low-cristobalite SiO2(101) (single-silanol coverage: 4.9 nm⁻²), band of the bend of OH bonded to Si and Y (one mode per cell) at the reacting site before the step Y-O-H* + HfCl4 → Y-O-HfCl3* + HCl (earlier: YCp3 binds at O-H and loses Cp as CpH, then H2O replaces the grafted group's Cp with OH, releasing CpH (twice)), 1.6 nm² supercell; DFT (PBEsol) (remark: not checked against measurements; one OH had gained or lost an atom beforehand, which the equation doesn't show; rough, from few k-points); infrared intensity (per cell, summed over both in-plane directions) 99 km/mol